Simulation summary

Formula, Space group, System, Method, Result
tantalum disulphide (TaS2), R-3m, "ultrathin sheet, 3 ML", PBE+D3(BJ), energy of cleavage 0.56 J/m2
SrAl2Si2, P-3m1, "(11-20) facet, 6.3 Å thick film", DFT-PBEsol, surface energy per unit area 0.95 J/m2
Cu3Au-type ScPt3, -, -, rev-vdW-DF2, calculated VBM–CBM gap 0.00 eV
LuCuNI, P3m1, "(11-20) surface, 3.7 Å film", DFT-PBEsol, surface energy per unit area 0.64 J/m2